Computed values

crystal  system  theory  remark  result
adsorbate-free Ru(0001)  surface Ru atom (bonded to 9 Ru, and to C and Ga of the adsorbate; 0.1 Å above the adsorbate-free surface's top heavy atom; one of 3 alike) beside intact adsorbed GaMe3, surface coverage 0.99 nm⁻²  PBEsol ΔSCF on r²SCAN+rVV10 geometries  its lab check passed, but had no case like this; at best metastable, as a reacted form is lower  Ru 3d5/2 XPS peak position on a Fermi-referenced binding-energy scale calibrated with one measured line 279.74 eV; Ru 3d5/2 BE shift from the substrate signal -0.25 eV
bare, unpassivated (110) RuAl  surface Ru atom (bonded to H, 6 Al and 4 Ru, and to As of the adsorbate; 0.1 Å above the adsorbate-free surface's top heavy atom; one of 2 alike) beside reacted AsH3 (split into AsH (on Al and Ru) and 2 × H (on Ru)), surface coverage 1.00 nm⁻²  r²SCAN ΔSCF on r²SCAN+rVV10 geometries  its lab check passed, but had no case like this; its calibration, in a metal, may not carry over; other products may be lower  Ru 3d5/2 XPS peak position on a Fermi-referenced binding-energy scale calibrated with one measured line 279.02 eV